DFT results

With PET-OMAD-S (machine-learned potential), we obtain for ordered Ti₃Te₀.₅S₀.₅ (space group C2/m) (superlattice with 2/2 periodicity) an incompressibility of 126 GPa.
Calculations on CsGdSeS (space group P2/m) (superlattice with 1/1 periodicity) with MACE-MPA-0+D3(BJ) (machine-learned potential) yield an incompressibility of 38 GPa.
Calculations on ScTiGa intermetallic (space group P4/nmm) with PET-OMat-S (machine-learned potential) yield an incompressibility of 82 GPa.
With MACE-MPA-0 (machine-learned potential), we obtain for CrMoP₂ (chromium molybdenum phosphide) (space group P3̄m1) (superlattice with 1/1 periodicity) an incompressibility of 199 GPa.